First-principles data

3C-SiC, Sn_C, charge +2, 2 unpaired electrons; HSE06 (partly with r²SCAN force constants) + T-matrix (remark: not checked against measurements; the defect's scattering is probably a little low; a charged defect's resonance can depend on the cell's size; leaves out scattering by the defect's spin or reorientation; rough, as its electronic state depends on the k-points); lowest resonance frequency in phonon scattering from the phase shifts, including broad resonances 3.2 THz